H_i defect in amorphous In-Ti oxide, cation ratio In:Ti = 5:1, 18 sampled sites that can trap electrons, Fermi level at the conduction band minimum; DD-PBE0 (remark: a learned potential made the glass; not checked against measurements; single trapped electrons weren't searched, and may be lower in hybrids); fraction of sites with thermodynamically stable charge state +1 100 %
an O vacancy holding one H in amorphous Al-Sn-Zn oxide (Al:Sn:Zn = 1:2:4), 6 sampled sites that can trap electrons, Fermi level at the conduction band minimum; DFT (r2SCAN) (remark: a learned potential made the glass; not checked against measurements); fraction of sites with thermodynamically stable charge state +1 100 %
O vacancy with one H inside, in amorphous InScO (cation ratio In:Sc = 5:1), 5 sampled sites that can trap electrons, Fermi level at the conduction band minimum; hybrid DFT (HSE06) (remark: a learned potential made the glass; not checked against measurements); fraction of sites with thermodynamically stable charge state +1 100 %